Simulation summary

- gallium bismuth antimonide Ga2BiSb in P-4m2, #115: TM GaSb–GaBi mixing energy (F-43m endmembers as reference) 7.110 meV atom⁻¹